Computed values

IrSi (P21/c), (100) surface, 8.4 Å film; HSE; density of states within about 0.2 eV of the Fermi level: 0.291 states/eV per atom
Bi2 Hf1 Mg1 Ni2(110) surface (I-42d), d_slab = 4.4 Å; HISS (remark: doubtful: it includes the strain energy of another functional's geometry); surface energy: 1.14 J/m²